First-principles data

compound  case  theory  remark  electronic dielectric constant along a  ε∞ (E ∥ b)  c-axis electronic dielectric constant
Ba5Ti4O13 (Ruddlesden-Popper)  stress-free, space group Fmm2, the ideal Ruddlesden-Popper cell's axes a ≤ b  PBEsol  the same calculation in PBEsol on the r2SCAN+rVV10 structure missed its lab check  5.69  5.69  5.79
1 B_Mg + 1 N_O in 16-formula-unit rock-salt MgO  zero-stress geometry with Cm symmetry, lowest-energy atomic arrangement found, axes chosen so that apc ≤ bpc ≤ cpc  PBEsol on r2SCAN+rVV10 geometries  this method missed its lab check  3.26  3.24  3.24